DFT results

At the r2SCAN level, GaAl3N4 (P63mc) shows a ρ_calc of 4.03 g/cc, an energy relative to the most stable decomposition products of 2 meV per atom and an energy of cohesion of 5.48 eV/atom.

At the r2SCAN level, Lu2HfO5 (C2/c, monoclinic) shows a magnetization M of 0.00 Bohr magnetons per atom.

At the HSE06 level, Tl2PtI6 (P2_1/c, monoclinic) shows a theoretical minimum direct energy gap of 1.42 eV.

According to HSE06, SrSnSe2 (P2_1/m, monoclinic) has a theoretical E_gap of 0.51 eV.

According to PBE force theorem, Monte Carlo, LiRuWO6 (P-421m) (transition: Néel) has a T_N (magnetic force theorem) of 87 K.

At the RPBE level, Be2PdS3 (P42/mmc) (compare: mixture) shows a V_RPBE of 16.44 A^3/atom and a RPBE enthalpy of formation ΔH_f at 0 K of -0.754 eV/atom.

At the PBE level, RhBe4Ga (F-43m, cubic) shows a rigidity modulus of 119 GPa and a Young's modulus of elasticity of 287 GPa.

According to r2SCAN, Na2AgBiO4 (P2/c, monoclinic) has a magnetization M of 0.00 Bohr magnetons per atom.